{"compound": "Bi3Ba4LiO12", "space_group": "Im-3m", "system": "-2% uniaxial strain parallel to [111]", "method": "MACE-MPA-0 (machine-learned potential)", "E(ε) − E(0) [meV/atom]": 2.550, "uniaxial tensile stress (negative in compression) [GPa]": -2.594}
{"compound": "PdFe2Ti3", "space_group": "P4/mmm", "system": "+3% (001) biaxial strain, out-of-plane dimension fixed", "method": "EAM (force field)", "E(ε) − E(0) [meV/atom]": 21.94, "direction-averaged in-plane stress σip (positive for tension) [GPa]": 7.491}
{"compound": "wolframite-type NiMoO4", "space_group": "P2/c", "system": "+0.8% uniaxial strain along [010]", "method": "SevenNet-0 (machine-learned potential)", "E(ε) − E(0) [meV/atom]": 0.218, "uniaxial tensile stress (negative in compression) [GPa]": 0.839}
{"compound": "Ti2Ca2As2OCl2", "space_group": "I4/mmm", "system": "+1.5% (001) biaxial strain", "method": "PET-OMat-S (machine-learned potential)", "E(ε) − E(0) [meV/atom]": 4.828, "direction-averaged in-plane stress σip (positive for tension) [GPa]": 2.572}
{"compound": "GaCuSi2O6", "space_group": "R3", "system": "+2% (0001) biaxial strain, out-of-plane dimension fixed", "method": "LDA", "E(ε) − E(0) [meV/atom]": 12.62, "direction-averaged in-plane stress σip (positive for tension) [GPa]": 11.66}
{"compound": "CuO", "space_group": "P42/mmc", "system": "+1.5% shear strain between [001] and [100]", "method": "PET-OMat-S (machine-learned potential)", "E(ε) − E(0) [meV/atom]": 0.074, "shear stress component [GPa]": 0.155}
{"compound": "VKCl6", "space_group": "F-43m", "system": "+1% uniaxial strain parallel to [111]", "method": "r²SCAN", "E(ε) − E(0) [meV/atom]": 0.053, "uniaxial tensile stress (negative in compression) [GPa]": 0.150}
{"compound": "AlFe2Hf", "space_group": "Fm-3m", "system": "+2% uniaxial strain parallel to [110]", "method": "SevenNet-0 (machine-learned potential)", "E(ε) − E(0) [meV/atom]": 2.691, "uniaxial tensile stress (negative in compression) [GPa]": 3.053}
{"compound": "Rh8RuOs", "space_group": "P2/m", "system": "-2% (100) biaxial strain", "method": "r²SCAN", "remark": "doubtful", "E(ε) − E(0) [meV/atom]": 23.51}
{"compound": "BiGaS", "space_group": "C2/m", "system": "+0.5% (100) biaxial strain", "method": "rev-vdW-DF2", "E(ε) − E(0) [meV/atom]": 0.138, "direction-averaged in-plane stress σip (positive for tension) [GPa]": 0.248, "DOS within ~0.2 eV of EF [states/eV per atom]": 0.047}
{"compound": "Cd2Zn5Te7", "space_group": "R3m", "system": "+1% biaxial strain in the (0001) plane, other dimensions held", "method": "bond-order (force field)", "E(ε) − E(0) [meV/atom]": 1.784, "direction-averaged in-plane stress σip (positive for tension) [GPa]": 0.953}
{"compound": "In4AlP4Sb", "space_group": "R3m", "system": "+1% uniaxial strain along [0001], other dimensions held", "method": "r²SCAN", "E(ε) − E(0) [meV/atom]": 0.997, "uniaxial tensile stress (negative in compression) [GPa]": 1.244}
{"compound": "Ca4SbBr5", "space_group": "C2/m", "system": "+3% uniaxial strain along [010], other dimensions held", "method": "PET-OMat-S (machine-learned potential)", "E(ε) − E(0) [meV/atom]": 4.022, "uniaxial tensile stress (negative in compression) [GPa]": 1.208}
{"compound": "SnCa6Sr6Si5", "space_group": "P-6", "system": "+1.5% (0001) biaxial strain, out-of-plane dimension fixed", "method": "vdW-DF3-opt2", "E(ε) − E(0) [meV/atom]": 3.600, "direction-averaged in-plane stress σip (positive for tension) [GPa]": 1.244}
{"compound": "SnZrHf4N8", "space_group": "Amm2", "system": "-1.2% uniaxial strain parallel to [010]", "method": "SevenNet-l3i5 (machine-learned potential)", "E(ε) − E(0) [meV/atom]": 2.429, "uniaxial tensile stress (negative in compression) [GPa]": -5.359}
{"compound": "AlScGa4Y2N8", "space_group": "Amm2", "system": "-3% uniaxial strain parallel to [001]", "method": "PET-OMAD-S (machine-learned potential)", "E(ε) − E(0) [meV/atom]": 2.617, "uniaxial tensile stress (negative in compression) [GPa]": -1.846}
{"compound": "Zn3MgCdO5", "space_group": "P1", "system": "+1.2% uniaxial strain parallel to [010]", "method": "PBEsol", "E(ε) − E(0) [meV/atom]": 0.506, "uniaxial tensile stress (negative in compression) [GPa]": 1.167}
{"compound": "NiPt6Fe", "space_group": "P4/mmm", "system": "+4.5% (001) biaxial strain", "method": "MACE-MPA-0 (machine-learned potential)", "E(ε) − E(0) [meV/atom]": 39.35, "direction-averaged in-plane stress σip (positive for tension) [GPa]": 8.230}
{"compound": "CuPd2Zr", "space_group": "I4/mmm", "system": "-3% (110) biaxial strain", "method": "EAM (force field)", "remark": "doubtful: it relaxed to a cell whose proportions differ from the given one's by over 8%", "E(ε) − E(0) [meV/atom]": 22.66, "direction-averaged in-plane stress σip (positive for tension) [GPa]": -7.530}
{"compound": "epsilon-cobalt monosilicide", "system": "-1% uniaxial strain parallel to [111]", "method": "LDA", "E(ε) − E(0) [meV/atom]": 1.192, "uniaxial tensile stress (negative in compression) [GPa]": -3.568}
{"compound": "PtRu2W", "space_group": "Amm2", "system": "-2% (001) biaxial strain", "method": "PET-OMat-S (machine-learned potential)", "E(ε) − E(0) [meV/atom]": 17.73, "direction-averaged in-plane stress σip (positive for tension) [GPa]": -9.900}
{"compound": "rhombohedral antimony", "space_group": "R-3m", "system": "shear strain of +1.5% between the [11-20] and [0001] directions", "method": "rev-vdW-DF2", "E(ε) − E(0) [meV/atom]": 0.676, "shear stress component [GPa]": 0.478}
{"compound": "GeSi8C", "space_group": "R3m", "system": "-4.5% uniaxial strain parallel to [11-20]", "method": "SevenNet-l3i5 (machine-learned potential)", "E(ε) − E(0) [meV/atom]": 11.34, "uniaxial tensile stress (negative in compression) [GPa]": -4.124}
{"compound": "Y6N5F", "space_group": "C2/m", "system": "+2% (001) biaxial strain, out-of-plane dimension fixed", "method": "PET-MAD-S 1.6 (machine-learned potential)", "E(ε) − E(0) [meV/atom]": 12.68, "direction-averaged in-plane stress σip (positive for tension) [GPa]": 6.506}